Computed values

compound  case  method  result
gaseous RuF2(CO)2⁺  quartet, cation of: dicarbonyldifluororuthenium  ωB97X-D3(BJ)  distance from central Ru to ligand F 1.821 Å; distance from central Ru to ligand C 2.118 Å; C–Ru–C interatomic angle 180 degrees; C–Ru–F angle 90 degrees; F–Ru–F interatomic angle 180 degrees
abstraction reaction RuOF₄ + CH₃ → RuOF₃ + CH₃F in the gas phase  -  ωB97X-D3(BJ)  reacting Ru-F bond length in reactant 1 1.83 Å; Mayer bond index for the Ru-F bond that reacts in the first reactant 0.83; Ru Hirshfeld charge (first reactant) 1.00 e